Within DD-r²SCAN, a missing Si atom next to substitutional P on the Si site in zinc-blende Si0.5Ge0.5 (chemically ordered alloy, total spin moment of 1 μ_B in the -2 charge state and 0 μ_B in the -3 charge state) (remark: the same atoms are lower as another defect; such barriers missed their lab check, and real ones can be far lower) is found to have a classical electron capture barrier at charge -2 from the configuration coordinate diagram of 0.02 eV, an electron capture barrier from Marcus theory (initial charge state -2) of 0.01 eV and a Marcus-theory energy barrier to hole capture, initial charge -3 of 1.73 eV.
Interstitial H in cubic BAs (space group F-43m) (net spin 1 μB at charge 0 and 0 μB at charge -1, in a metastable form at charge -1) was studied in r²SCAN (remark: from an extrapolated curve; such barriers missed their lab check, and real ones can be far lower), where its classical barrier to hole trapping by the defect in charge state -1, from configuration-coordinate curves equals 1.71 eV.